Task: estimate the DD-RSH-CAM result for an As interstitial defect in h-boron nitride (space group P6<sub>3</sub>/mmc, #194) (remark: further charges may be stable).
Answer: (3+/2+) CTL above the VBM 0.36 eV, (3+/2+) CTL below the CBM 6.38 eV, (2+/+) CTL above the VBM 1.09 eV, (2+/+) CTL below the CBM 5.64 eV, (+/0) CTL above the VBM 2.97 eV and (+/0) CTL below the CBM 3.77 eV

Q: What does r²SCAN give for Cr<sub>3</sub>PtN (001) (space group P-4m2, #115) (CrPt-terminated, with Cr beneath)?
A: The vacuum work function is 4.07 eV.

Q: What does DD-RSH-CAM give for a Sr-on-Hf antisite in perovskite strontium hafnium sulfide (space group Pnma, #62) (remark: further charges may be stable)?
A: The (0/2-) CTL above the VBM is 1.15 eV and the (0/2-) CTL below the CBM is 1.44 eV.

Q: What does r²SCAN give for TbAuIn (0001) (space group P-62m, #189) (Tb<sub>3</sub>Au-terminated, with Au<sub>2</sub>In<sub>3</sub> beneath and, on the other side, Au<sub>2</sub>In<sub>3</sub>-terminated, with Tb<sub>3</sub>Au beneath)?
A: The average surface formation energy is 1.28 J/m² and the average tensile surface stress (τ<sub>11</sub> + τ<sub>22</sub>)/2 is 1.2 N/m.

Task: estimate the r²SCAN with HSE06 band edges result for C on P's site in K2LiAlP2 (space group Ibam).
Answer: N<sub>unpaired</sub> (q = +1) 2, N<sub>unpaired</sub> (q = 0) 1 and N<sub>unpaired</sub> (q = -1) 0.00

Q: What does r²SCAN+rVV10 with HSE06 band edges give for a Sb substitutional on Te in barium monotelluride (BaTe) (space group P6<sub>3</sub>/mmc, #194)?
A: The N<sub>unpaired</sub> (q = +1) is 0.00, the N<sub>unpaired</sub> (q = 0) is 1 and the N<sub>unpaired</sub> (q = -1) is 0.00.

Task: estimate the HSE result for the (010) surface of C12H16CuN4O4 (space group P21/c) (ending in half a plane of H over H, H, H, O, CO, C, C2H3, C, N, CuC2H2N2, N, C, C2H3, C, CO, O, H, H, H, 2 H and H, from the bulk band edges).
Answer: IP 6.07 eV

Q: What does r²SCAN with HSE06 band edges give for a Ga substitutional on Ge in α-trigermanium tetranitride (multiplicity 6, Wyckoff letter c, fractional position 0.09, 0.83, 0.3) (remark: further charges may be stable)?
A: The N<sub>unpaired</sub> (q = 0) is 1 and the N<sub>unpaired</sub> (q = -1) is 0.00.